Simulation summary

Crystal  Symmetry  System  Method  Remark  Result
Al1 N1  -  K-on-Al substitution, charge +1, spin 3/2, about C3v symmetry, nucleus: K with 5 N at 2.33 to 2.92 Å, part of the defect, 2.33 Å from the atom with the most spin  HSE06  a state with opposed spins is lower; the ground state is unsure  quadrupole coupling eQVzz/h of ³⁹K -6.63 MHz; field-gradient asymmetry η 0.00; net spin on the atom (in its Voronoi cell) 0.133 electrons; net s spin on the atom (in its PAW sphere) 0.008 electrons; net p spin on the atom (in its PAW sphere) 0.053 electrons; net d spin on the atom (in its PAW sphere) 0.034 electrons
alpha-quartz SiO2  P3221  Al on Si's site next to interstitial K, charge +1, spin 1/2, about C1 symmetry, nucleus: K with 8 O at 2.42 to 3.09 Å, part of the defect, 3.24 Å from the atom with the most spin  PBEsol on HSE06 geometries  HSE06, which gave the structure, may spread the hole too far  quadrupole coupling eQVzz/h of ³⁹K -5.68 MHz; net spin on the atom (in its Voronoi cell) -0.001 electrons